Within TM, HfPdMn [#107] is found to have a density of states within about 0.4 eV of the Fermi level of 0.597 states/eV per atom and a largest spin moment on one atom of 3.280 μB.
VN [#139] was studied in DFT (r2SCAN), where its density of states within about 0.4 eV of the Fermi level equals 0.842 states/eV per atom.